Computed values

Nd₂AlNO₃ (space group I4mm) was studied in PBEsol+U+SOC, where its maximum site-projected spin moment equals 2.805 μB and its maximum magnitude of the site-projected orbital moment equals 3.363 μB.

Within r²SCAN+rVV10, V₃S₂Te₄ (space group P3m1) (cell parameters taken from Nb₃S₂Te₄) is found to have a density of states within about 0.2 eV of the Fermi energy of 0.295 states/eV per atom, a near-EF spin polarization of 35.94 % and a maximum site-projected spin moment of 1.451 μB.

C₁₂H₈AuN₅O₃ (space group C2) was studied in r²SCAN+D3(BJ) (remark: doubtful), where its direction-averaged hole mass mh (harmonic mean) equals 2.237 m₀.

Within PET-OMat-S (machine-learned potential), BaNi₂Ga (space group P6₃/mmc) is found to have a GH of 23.06 GPa, a polycrystalline Young's modulus (Hill) of 61.25 GPa, a C11 of 131.6 GPa, a C12 of 63.17 GPa, a C13 of 20.95 GPa and a C33 of 87.04 GPa.

Within rev-vdW-DF2, TiSn3S7Te (space group P3m1) is found to have a formation energy per atom of -0.64 eV/atom.

ordered HfZrMo₀.₇₅W₀.₂₅Ir (space group P4̄3m) (+1.5% equibiaxial strain in (001)) was studied in hybrid DFT (HSE06), where its density of states within about 0.4 eV of the Fermi energy equals 0.670 states/eV per atom, its strain energy per atom equals 9.965 meV/atom and its mean biaxial stress (tension positive) equals 6.038 GPa.

fluorite-type gold dialuminide ([001]–[110] shear strain: +4.5%) was studied in DFT (PBEsol), where its density of states within about 0.2 eV of the Fermi energy equals 0.304 states/eV per atom, its average electron speed at the Fermi level equals 10.55 10⁵ m/s, its strain energy per atom equals 5.169 meV/atom and its σ_shear equals 2.298 GPa.

ordered PbSe₀.₅Te₀.₅ (space group Pmn2₁) was studied in rev-vdW-DF2 (remark: doubtful), where its direction-averaged hole mass mh (harmonic mean) equals 0.140 m₀.

Within optB86b-vdW, Zr₂FeSi₃ (space group P6₃/mmc) is found to have a density of states within about 0.4 eV of the Fermi energy of 0.666 states/eV per atom.

MnPd2Ga (space group Fm-3m) was studied in DFT (PBEsol), where its formation energy per atom equals -0.43 eV/atom. Experimentally, it has a formation enthalpy of -0.565 eV/atom (L21).

Within DFT (PBEsol), Ba₂Cu₂CoO₂Se₂ (space group I4/mmm) is found to have a volume per atom of 17.5 Å³ per atom.

La₄CuAg₂In (space group R3̄m) was studied in vdW-DF-C09 (remark: doubtful: it includes the strain energy of another functional's geometry), where its formation energy per atom equals -0.23 eV/atom.